monoclinic tritin tetroxide (Sn3O4) (space group No. 14), substitutional As impurity at the O site (As_O) (site 1 of 2), 1 in every 16 substituted; optB88-vdW (remark: doubtful); net spin moment of the cell 0.002 μB; largest spin moment on one atom 0.001 μB
rhombohedral Ac2SH4 (space group No. 166), substitutional P impurity at the S site (P_S), 1 in every 7 substituted; r2SCAN+D3(BJ); net spin moment of the cell 1 μB; largest spin moment on one atom 0.589 μB
monoclinic LaNi2O4 (space group No. 15), substitutional Ba impurity at the La site (Ba_La), 1 in every 4 substituted; DFT-r2SCAN; net spin moment of the cell 5 μB; largest spin moment on one atom 0.694 μB
MgTiCu4 (space group P4/mmm), neutral Mg-on-Ti antisite, 24-atom cell; MS1 (remark: doubtful); net spin moment of the cell 1.256 μB
tetragonal RbMnCl2Br (space group No. 140), neutral Br vacancy (V_Br), periodic cell with 30 atoms; SOGGA (remark: doubtful); net spin moment of the cell 0.002 μB; largest spin moment on one atom 4.215 μB
monoclinic iron phosphate (FePO4) (space group No. 5), substitutional As impurity at the P site (As_P), 1 in every 4 substituted; DFT-PBEsol; net spin moment of the cell 0.000 μB; largest spin moment on one atom 3.715 μB
orthorhombic TiVO4 (space group No. 26), substitutional Fe impurity at the vanadium site (Fe_V), 1 in every 4 substituted; SOGGA (remark: doubtful: the moment doesn't fit the electron count, so bands are partly filled on this k-mesh); net spin moment of the cell 5.803 μB; largest spin moment on one atom 3.617 μB
CaZrTi2O7 (space group C2), P substituting for O (site 3 of 4), 1 in 21; DFT-PBEsol; net spin moment of the cell 1 μB; largest spin moment on one atom 0.424 μB
orthorhombic tantalum pentoxide (Ta2O5) (space group No. 65), substitutional Pd impurity at the Ta site (Pd_Ta), 25% Pd doping; DFT-r2SCAN; net spin moment of the cell 1 μB; largest spin moment on one atom 0.287 μB
hexagonal La2Se2HF (space group No. 187), substitutional Ti impurity at the La site (Ti_La) (next to 3 H), 1 in every 8 substituted; DFT-PBEsol (remark: doubtful: the moment doesn't fit the electron count, so bands are partly filled on this k-mesh); net spin moment of the cell 0.749 μB; largest spin moment on one atom 0.426 μB
monoclinic Ga2Si2O7 (space group No. 12), substitutional Zn impurity at the Ga site (Zn_Ga), 1 in every 8 substituted; WC; net spin moment of the cell 0.991 μB; largest spin moment on one atom 0.106 μB
rhombohedral calcium nitride (Ca3N2) (space group No. 167), substitutional Bi impurity at the Ca site (Bi_Ca), 1 in every 18 substituted; r2SCAN+D3(BJ); net spin moment of the cell 1 μB; largest spin moment on one atom 0.131 μB
Pb3Zr2TiO9 (space group Cm), Bi substituting for Pb (7-fold site), 1 in 9; DFT-r2SCAN; net spin moment of the cell 1 μB; largest spin moment on one atom 0.420 μB
trigonal ordered Cd0.875Hg0.125S (space group No. 156), neutral Cd vacancy (V_Cd) (site 4 of 7), periodic cell with 48 atoms; DFT-r2SCAN (remark: doubtful: the moment doesn't fit the electron count, so bands are partly filled on this k-mesh); net spin moment of the cell 1.722 μB; largest spin moment on one atom 0.290 μB
monoclinic ordered Cd0.5Zn0.5Se0.75Te0.25 (space group No. 6), neutral Te antisite on the Cd site (Te_Cd) (site 3 of 4), periodic cell with 32 atoms; DFT-PBEsol (remark: doubtful); net spin moment of the cell 0.239 μB; largest spin moment on one atom 0.073 μB
rhombohedral KAcSeTe (space group No. 160), substitutional Bi impurity at the Se site (Bi_Se), 1 in every 7 substituted; DFT-PBEsol; net spin moment of the cell 0.999 μB; largest spin moment on one atom 0.298 μB
Mn3WO6 (space group R-3), neutral O interstitial, 40-atom cell; BEEF-vdW (remark: not the ground state); net spin moment of the cell 58 μB; largest spin moment on one atom 4.481 μB
monoclinic MgZn6S3Te4 (space group No. 8), substitutional As impurity at the Te site (As_Te) (site 3 of 4), 1 in every 12 substituted; r2SCAN+D3(BJ) (remark: doubtful); net spin moment of the cell 0.250 μB; largest spin moment on one atom 0.051 μB
rhombohedral In7NAs6 (space group No. 160), neutral In vacancy (V_In) (site 2 of 7), periodic cell with 42 atoms; r2SCAN+D3(BJ) (remark: doubtful: the moment doesn't fit the electron count, so bands are partly filled on this k-mesh); net spin moment of the cell 2.75 μB; largest spin moment on one atom 0.709 μB
tetragonal Na5LaW4O16 (space group No. 88), substitutional Hg impurity at the Na site (Hg_Na) (6-fold site), 1 in every 10 substituted; DFT-r2SCAN; net spin moment of the cell 1 μB; largest spin moment on one atom 0.284 μB
tetragonal YGe2TaO8 (space group No. 82), neutral interstitial Li (Li_i), periodic cell with 24 atoms; DFT-r2SCAN (remark: doubtful: two programs disagree under PBEsol); net spin moment of the cell 1 μB; largest spin moment on one atom 0.372 μB
Sn4PtS2Se8 (space group P3m1), neutral Se vacancy (site 7 of 8), 45-atom cell; GAM; net spin moment of the cell 0.000 μB; largest spin moment on one atom 0.000 μB
trigonal CdCo2F6 (space group No. 162), substitutional Ga impurity at the Co site (Ga_Co), 1 in every 6 substituted; BLYP; net spin moment of the cell 14 μB; largest spin moment on one atom 2.562 μB
triclinic GaPSSe3 (space group No. 1), neutral P vacancy (V_P), periodic cell with 36 atoms; DFT-r2SCAN; net spin moment of the cell 1 μB; largest spin moment on one atom 0.229 μB